Within ωB97X-D3(BJ), gaseous TiMeCl3⁻ (doublet, anion of: trichloro(methyl)titanium) is found to have a zero-point vibrational energy (ZPVE) of 1.024 eV, a smallest harmonic wavenumber of 39 cm⁻¹ and a highest ν_harm of 3102 cm⁻¹.
Within ωB97X-D3(BJ), gaseous Sc(SH)2⁺ (singlet, cation of: bis(sulfanyl)scandium) is found to have a zero-point vibrational energy (ZPVE) of 0.472 eV, a smallest harmonic wavenumber of 106 cm⁻¹ and a highest ν_harm of 2697 cm⁻¹.